First-principles data

According to PBEsol, cubic BaF₂ (space group Fm-3m) (uniaxial strain ∥ [001]: -1.2%) has a lowest Γ-point phonon frequency excluding acoustic modes (imaginary reported as negative) of 185.2 cm^-1, an isotropic average of the lattice thermal conductivity tensor at room temperature of 7.128 W m-1 K-1, a lattice thermal conductivity κ⊥ (normal to c) at room temperature of 7.171 W m-1 K-1, a κL,c(300 K) of 7.041 W m-1 K-1 and a Tr(κL)/3 at room temperature with zero isotopic mass variance of 7.146 W m-1 K-1. As measured, unstrained BaF2 (Fm-3m) has a thermal conductivity of 11.7 W/(m K) and a thermal conductivity of 12 W/(m K). As measured, unstrained BaF2 (fluorite, Fm-3m) has a thermal conductivity of 0.12 W/(cm K) (single crystal, 273 K).